First-principles data

DFT (r2SCAN) run on Sc3Hf3N5 (space group C2/m) finished: atomic volume = 12.6 Å^3/atom